First-principles data

Formula	Symmetry	Case	Functional	Remark	Result
In₂VFCl₄	P4/mmm	-	PBEsol	-	lattice parameter a 7.212 Å; cell length c 3.847 Å; mass density 3.663 g cm⁻³; average nearest-neighbor distance ⟨d_NN⟩ 2.463 Å; V–neighbour distance averaged over the 2 closest atoms 1.924 Å
Fe₂Co	P-3m1	(10-10) face, t_film = 13.7 Å	HSE06	-	magnetic moment 2.52 μB per atom
calcium titanate-type MgAl₂O₄	-	P_Mg center, P doping level: 25%	r2SCAN+D3(BJ)	-	total magnetic moment per cell 1 Bohr magnetons; maximum spin magnetic moment on a single atom 0.429 Bohr magnetons
AgCoF₄	Cmmm	(0 1 0) face, t_film = 10.9 Å	PBEsol+U	not the ground state	ionisation energy 7.08 eV
YAg₆Al₄	P-6m2	In_Ag center (11-fold site), site fraction 1/18	rev-vdW-DF2	doubtful	N(E) within ~0.4 eV of E_F 0.281 states/eV per atom
Ba₂BiTaO₆	R-3	Lu_Ta center, site fraction 1/4	r2SCAN+rVV10	-	energy of substitution 2.38 eV
BiAlF₆	R-3	-	r2SCAN	-	calculated max. energy gap near E_F 6.103 eV; calculated gap between the highest occupied and lowest unoccupied levels 6.103 eV
In3Ga3SSe5	Cm	sheet, 1 layer	r2SCAN+rVV10	-	calculated E_g 2.02 eV
BaCuZnAl	R3m	-	PBEsol	-	N(E) within ~0.4 eV of E_F 0.562 states/eV per atom
CoCNO2H5Cl2	C2/c	-	LDA	-	maximum spin magnetic moment on a single atom 2.446 Bohr magnetons
MnCo₃	I4/mmm	(1 0 0) face, t_film = 6.9 Å	PBEsol	-	surface energy σ 3.26 J m-2
HfNi2Si2	I4/mmm	Li substituting for Ni, 1 in 10	r2SCAN	-	N(E) within ~0.4 eV of E_F 0.462 states/eV per atom
CuC₄N₂H₄Cl₂	C2/m	-	BEEF-vdW	-	magnetic moment 0.08 μB per atom
MnPt₄PdAs	P4/mmm	neutral V_Pd center, supercell size: 28 atoms, reference: pure elements	r2SCAN+rVV10	-	defect formation energy 1.68 eV
AuGaS₂	Cc	(0 1 0) face, t_film = 8.4 Å	PBEsol	-	surface energy σ 0.35 J m-2
W3Mo2S6Se4	Cm	sheet, 2 layers	HISS	-	electron effective mass m* 0.34 m_0
Si₂C₃	Cm	neutral V_C center (site 3 of 6), supercell of 50 atoms	r2SCAN	doubtful: the result may have an error that comes from the set-up or the analysis	mean outward relaxation of the nearest neighbours around the defect 0.325 Å
TaW₄	I4/m	-	PBEsol	-	volume per atom 16.0 Å³/atom
HfZr₃NbN₅	I4mm	(1 1 0) face, t_film = 4.5 Å	optPBE-vdW	-	WF 3.13 eV
La4P3F	Cmmm	-	optPBE-vdW	-	N(E) within ~0.4 eV of E_F 0.448 states/eV per atom
Y₂Co₂Zn	Immm	-	PBEsol	-	volume per atom 17.5 Å³/atom
ordered Ge₀.₇₅Si₀.₂₅	Pmmn	-	HSE06	-	calculated max. energy gap near E_F 0.915 eV; calculated gap between the highest occupied and lowest unoccupied levels 0.915 eV
Ca3Al2Si2	C2/m	In substituting for Al, 1 in 10	LDA	-	N(E) within ~0.4 eV of E_F 0.338 states/eV per atom
AlB2-type ZrB₂	-	-	HSE06	-	N(E) within ~0.4 eV of E_F 0.080 states/eV per atom
Ti₃Pt₂PdZn₂Al	Amm2	neutral Pt_Zn center, supercell size: 27 atoms, reference: pure elements	r2SCAN+SOC	doubtful: it includes the strain energy of another functional's geometry	defect formation energy -0.79 eV
K2CuO2	I4/mmm	-	r2SCAN	-	N(E) within ~0.2 eV of E_F 0.846 states/eV per atom; degree of spin polarisation around E_F -100 %; maximum spin magnetic moment on a single atom 0.411 Bohr magnetons
SmOF	R-3m	(0001) surface, 6.4 Å film	r2SCAN	doubtful: the cells may be in different spin or electronic states, so their differences needn't come from the stated change	surface energy σ 1.04 J m-2
BaSr₂CrF₈	P-1	(1 1 0) face, t_film = 10.6 Å	r2SCAN	-	maximum spin magnetic moment on a single atom 3.268 Bohr magnetons
Hf₂TiGe₂	P4/mbm	neutral Cᵢ center, supercell of 30 atoms	HSE06	-	N(E) within ~0.4 eV of E_F 0.466 states/eV per atom
LiBaGaP2	C2/m	-	PBEsol	-	bulk modulus K 49 GPa
CaZrV₂O₈	I-4m2	(1 0 0) face, t_film = 10.5 Å	LDA+U	-	ionisation energy 7.46 eV
CuSiF6	P-1	O substituting for F (site 1 of 3), 16.7% O	PBEsol+D3	-	total magnetic moment per cell 2 Bohr magnetons; maximum spin magnetic moment on a single atom 0.744 Bohr magnetons